DFT results

Task: estimate the LDA result for FeCo4Ga5 (P4/mmm, tetragonal).
Answer: magnetic moment 0.2 μB per atom

Task: estimate the r²SCAN result for Ti3GaVSe8 (R3m, rhombohedral).
Answer: magnetic moment 0.2 μB per atom

Task: estimate the HSE result for CaVO2 (C2/m).
Answer: magnetic moment 0.0 μB per atom

Q: What does TPSS give for MnGa2Se4 (I-4) (+0.5% uniaxial strain along [001])?
A: The magnetic moment is 0.7 μB per atom.

Q: What does HISS give for Cr2O3 (Immm) (spins up-up-down)?
A: The magnetic moment is 0.4 μB per atom.

Task: estimate the r²SCAN result for Rb2NaFeBr6 (Immm, orthorhombic) (FM configuration).
Answer: magnetic moment 0.5 μB per atom

Q: What does GGA-PBEsol give for TlCdCrF6 (P312)?
A: The magnetic moment is 0.3 μB per atom.

Task: estimate the GGA-PBEsol result for Co2PtCu4Al3 (P3m1, trigonal).
Answer: magnetic moment 0.1 μB per atom

Q: What does HSE03 give for TaCrIrNi (Pmmm, orthorhombic)?
A: The magnetic moment is 0.5 μB per atom.

Q: What does GGA-PBEsol give for VAu3 (Pm-3m) (spins up-up-down-down)?
A: The magnetic moment is 0.0 μB per atom.

Q: What does LDA give for RhCo3Ni2 (Amm2, orthorhombic)?
A: The magnetic moment is 1.1 μB per atom.

Task: estimate the LDA result for TiCoPtZn (F-43m, cubic) (remark: not the ground state).
Answer: magnetic moment 0.1 μB per atom